Calculated properties

* (11-20)-oriented trigonal ordered Hg₀.₅Zn₀.₅S surface (No. 156), 5.9-Å-thick slab: HSEsol electron affinity χ 3.9 eV
* (11-20)-oriented rhombohedral ordered Mg₀.₄Hg₀.₂Zn₀.₄Te surface (No. 160), 4.5-Å-thick slab: GGA-PBE electron affinity χ 3.4 eV
* (010)-oriented monoclinic Si₂GeN₄ surface (No. 11), 6.0-Å-thick slab: GGA-PBE electron affinity χ 4.7 eV
* FeSbS (P21/c), (010) surface, 5.8 Å film: LDA (remark: doubtful) electron affinity χ 4.7 eV